{"compound": "Cu4Pd3Zr2", "space_group": "C2/m", "method": "r2SCAN", "mean atomic volume [Å3/atom]": 14.9}